First-principles data

According to r2SCAN+D3(BJ), VF₄ (P2₁/c, #14) has a lattice constant a of 5.208 Å, a lattice constant b of 4.941 Å, a lattice constant c of 5.332 Å, a density of 3.486 g/cm³, a mean distance to the nearest neighbour of 1.813 Å and a β of the conventional cell of 118.2 °. In experiments on it, the density is 3.15 g/cm³ (293 K, pyknometry).
At the Stillinger-Weber (force field) level, the (100) facet of Cd₂ZnS₃ (C2, #5) (12.0 Å film) shows a surface energy of 1.01 J/m2.
According to DFT-PBE, neutral sulfur on the tungsten site in a sheet of WS₂ (36-atom cell) has an electron affinity of 4.78 eV.
At the DFT-PBEsol level, the (100) surface of Re2RuPtSi2 (Pmn21) (5.9 Å film) shows a calculated band gap of 0.00 eV.
At the DFT-PBEsol level, the (112̄0) facet of TaP (P6̄m2, #187) (9.9 Å film) shows a mean distance to the nearest neighbour of 2.485 Å, a distance between the film's outermost nuclei of 8.329 Å and a shortest distance between two atoms of 2.449 Å.
According to PET-OMAD-S (machine-learned potential), ordered Al₀.₅In₀.₅Sb₀.₈₇₅As₀.₁₂₅ (Fmm2, #42) has a longitudinal speed of sound in a polycrystal of 3.951 km/s, a transverse speed of sound in a polycrystal of 2.159 km/s and an elastic Debye temperature of 228.6 K.
According to DFT-PBE, the (112̄0) facet of δ-WC (8.8 Å film) has a mean distance to the nearest neighbour of 2.137 Å, a distance between the film's outermost nuclei of 7.096 Å and a shortest distance between two atoms of 2.044 Å.
At the DFT-PBEsol level, a neutral carbon monovacancy (site 2 of 5) in ordered Ge₀.₄Si₀.₆C (R3m, #160) (40-atom cell, from the pure elements) shows a defect formation energy of 2.68 eV.
At the DFT-PBE level, a cadmium substitutional on gold (next to 5 In and 3 Sb) in Au₂In₃Sb (R3m, #160) (1 in 8) (remark: doubtful: it includes the strain energy of another functional's geometry) shows a substitution energy of 0.51 eV.
At the PET-OMAD-S (machine-learned potential) level, RuRh (R3̄m, #166) shows an energy of formation of 0.08 eV/atom.
At the PET-OMat-S (machine-learned potential) level, CaI2 (Pnnm) shows a volume of 42.9 Å³/atom.
At the PBE+D3(BJ) level, a two-dimensional structure of InSbSeTe₂ (R3m, #160) (1 layer) (remark: doubtful) shows an ionization energy of 5.43 eV.